Simulation summary

intermetallic La3Ru in Pnma, Au incorporated on the Ru sublattice (Au(Ru)), 1 in 8 | hybrid DFT (HSE06) | density of states within about 0.4 eV of the Fermi level 0.900 states/eV per atom
TiMo2Si5Ge in C2 | r2SCAN-L | density of states within about 0.4 eV of the Fermi level 0.365 states/eV per atom
YPo in Fm-3m, Bi incorporated on the Po sublattice (Bi(Po)), 6.25% Bi | BEEF-vdW | density of states within about 0.4 eV of the Fermi level 0.708 states/eV per atom
intermetallic Au2AgSn in P4/mmm | AM05 | density of states within about 0.4 eV of the Fermi level 0.300 states/eV per atom